Simulation summary

rev-vdW-DF2 gives trigonal InAl3P3Sb [P3m1] a lowest zone-center optical phonon frequency (negative if imaginary) of 48.18 cm^-1. LDA gives wurtzite ZnTe (ε_[0001] = +3%, uniaxial) a strain energy Es of 6.723 meV atom⁻¹ and a tension-positive uniaxial stress of 2.871 GPa.